Computed values

SbSeS (space group Cm, monoclinic)
functional: rev-vdW-DF2
remark: doubtful: the cell and its end members may not have kept one structure
energy of mixing from SbSe2 and SbS2 in the C2/m structure: 9.669 meV/atom